Computed values

We ran MACE-MPA-0 (machine-learned potential) on NbCo3 (space group Fm-3m) (on the lattice of NbCu3) and found that its elastic stiffness coefficient c11 is 125.9 GPa, its elastic stiffness coefficient c12 is 148.5 GPa and its elastic stiffness coefficient c44 is 87.56 GPa.
We ran PET-OMAD-S (machine-learned potential) on YAu2Al (space group Fm-3m) and found that its elastic stiffness coefficient c11 is 125.8 GPa, its elastic stiffness coefficient c12 is 95.21 GPa and its elastic stiffness coefficient c44 is -8.21 GPa.